Compound  Space group  Method  Result
rhombohedral MgZnTeSe  R3m  the study of doping limits (r2SCAN, against HSE06's band edges)  E_C − E_F at the n-type doping limit 0.17 eV; E_pin(p-type) − E_VBM -0.36 eV
orthorhombic Ba2ZnSb2  Ibam  the study of doping limits (r2SCAN+rVV10, against HSE06's band edges)  E_C − E_F at the n-type doping limit 0.07 eV; E_pin(p-type) − E_VBM -0.38 eV; higher of the two doping limits, each measured into the gap from its band edge 0.07 eV
rhombohedral KSmTe2  R-3m  the study of doping limits (r2SCAN+rVV10, against HSE06's band edges)  E_C − E_F at the n-type doping limit -0.62 eV; E_pin(p-type) − E_VBM -0.16 eV
tetragonal CuIn5Se4S4  P-42m  the study of doping limits (r2SCAN, against HSE06's band edges)  E_C − E_F at the n-type doping limit -0.20 eV; E_pin(p-type) − E_VBM 0.93 eV